First-principles data

r2SCAN+rVV10 run on PH4F (F-43m) finished: V/N = 9.3 Å^3/atom
r²SCAN run on Na6Ti7O14 (R-3) finished: V/N = 10.9 Å^3/atom